compound	space group	system	theory	remark	result
Zn6S3Se2Te	P3m1	Li substituting for Zn (site 4 of 6), 1 in 18	r2SCAN meta-GGA	-	length of lattice vector a 3.938 Å; c 19.63 Å; average distance from the dopant site to its 4 nearest neighbors 2.434 Å; volume change per atom -0.248 %
YIr$_{2}$O$_{6}$	P$\bar{3}$1m	-	r2SCAN meta-GGA	not the ground state	length of lattice vector a 5.204 Å; c 4.781 Å; mass density 8.431 g/cm^3; mean nearest-neighbour (NN) spacing 2.015 Å; shortest interatomic distance 1.981 Å